Simulation summary

- HfNb2Ga (Cmcm, no. 63): r2SCAN meta-GGA bulk elastic modulus 151 GPa
- C16H12Cl4N2 (P2_1/c, no. 14): r2SCAN+rVV10 V/N 11.4 Å^3/atom
- SrRu2Ga2B (P4/mmm, no. 123): r2SCAN meta-GGA heat of formation -0.52 eV/atom
- Y3CuGa2Al3 (P-62m, no. 189): r2SCAN meta-GGA (remark: metallic, and in good metals electrons carry most of the heat) κ_el at 300 K from the Wiedemann–Franz relation 17 W m-1 K-1, Pugh ratio (K/G) 1.45, longitudinal wave speed c_L 5.66 km/s, transverse sound velocity 3.39 km/s, Debye sound velocity v_D 3.75 km/s, θ_Debye 413 K, glass limit of κ_lat 0.95 W m-1 K-1